| Compound | Space group | System | Theory | Typical nearest-neighbour Pd–Pd separation [Å] | Typical separation of Pd from its nearest Cu neighbour [Å] | Typical nearest-neighbour Cu–Cu separation [Å] |
|---|---|---|---|---|---|---|
| copper | Fm-3m, no. 225 | palladium atoms randomly occupying copper lattice sites, defect-to-lattice-site ratio 5.8:100 | PBEsol | 3.26 | 2.54 | 2.50 |